Q: What does rev-vdW-DF2 give for SiH2OC(CH3)(CHC(CH3)(O))/Ru(10-15) (remark: some starts fell apart, so it may be short-lived)?
A: The shortest C–Ru bond length between adsorbate and surface is 2.18 Å, the shortest O–Ru bond length between adsorbate and surface is 2.15 Å, the shortest Si–Ru bond length between adsorbate and surface is 2.38 Å, the shortest H–Ru bond length between adsorbate and surface is 1.69 Å, the maximum C–C bond distance in the adsorbate is 1.51 Å and the length of the longest C-O bond within the adsorbed species is 1.45 Å.